Formula & Symmetry & Method & Quadrupole coupling size (Ga) [MHz] & Highest NQR line (Ga) [MHz] \\
\hline
Mn2IrGa & P4/mmm & r²SCAN & 7.12 & 3.56 \\